Crystal  System  Theory  Remark  log10(k$_{Eyring}$/s⁻¹) per bond at 80 °C with 1 mol/L etchant
acetic acid-assisted hydrolysis of the Si-N bond of SiF$_{3}$-N(SiH$_{3}$)$_{2}$ (a cluster model of silicon nitride) in aqueous solution  plus 3 explicit H2O, etchant conc. 1 M, proceeding associatively  r2SCAN-D4/SMD//B3LYP-D4  this method missed its lab check; the change with temperature is unreliable; ωB97M-V's Si-N barriers are far below those from measured etch rates  5.9
aqueous reaction of the HF$_{2}$⁻ ion with B(OH)$_{2}$-OSi(OH)$_{3}$ (a model cluster for borosilicate glass) that breaks the B–O bond  no added explicit waters, c(etchant) = 1 mol dm⁻³, via an associative pathway  r2SCAN-D4/SMD//B3LYP-D4  this method missed its lab check; the change with temperature is unreliable; with so few waters the barrier may be far off  4.4